{"compound": "low-density a-InGaZnO4 model with ρ = 4.75 g·cm⁻³", "system": "O vacancy (charge +1; the missing O was bonded to 1 In, 1 Ga and 2 Zn; nearest metals Zn at 2.1 Å, Ga at 2.2 Å, In at 2.4 Å, Zn at 2.9 Å and Zn at 2.9 Å)", "method": "DFT-HSE06", "remark": "not checked against measurements; a learned potential made the glass", "energy with respect to the mean of the two adjacent charge states (positive means this state is never stable) [eV]": 0.91}
{"compound": "Cl on O's site in amorphous Ga-Zn oxide (Ga:Zn = 1:5)", "system": "at an O site originally bonded to Ga at 1.82 Å, Zn at 1.94 Å, Zn at 2.07 Å, Zn at 2.11 Å", "method": "DD-PBE0", "remark": "a learned potential made the glass; not checked against measurements; one site in one model", "reaction energy for filling the oxygen vacancy with ½Cl2 (charge state 0 → +1, Fermi level at the CBM, negative if favorable) [eV]": -0.54, "reaction energy for filling the oxygen vacancy with ½Cl2 (charge state +2 → +1, Fermi level at the CBM, negative if favorable) [eV]": -2.28}
{"compound": "gaseous PClBr2", "system": "name: dibromochlorophosphine", "method": "B2GP-PLYP-D3(BJ)//ωB97X-D3(BJ)", "remark": "not checked against measurements", "adiabatic ionization energy [eV]": 9.39, "vertical electron affinity (VEA) [eV]": 0.15, "electron affinity (adiabatic) [eV]": 1.65, "anion VDE [eV]": 3.63}
{"compound": "gas-phase dissociative electron attachment e⁻ + GeH3(NHtBu) → GeH3 + NHtBu⁻", "method": "B2GP-PLYP-D3(BJ)//ωB97X-D3(BJ)", "remark": "not checked against measurements", "thermochemical onset at 0 K [eV]": 2.62}